| Compound | Symmetry | Theory | Bulk modulus B [GPa] |
|---|---|---|---|
| cubic ordered Zr0.5Ti0.5Be2 | F-43m | r2SCAN meta-GGA | 116 |